DFT-r2SCAN gives Ba4Ag3Sn (space group #25) a formation enthalpy of -0.4 eV per atom.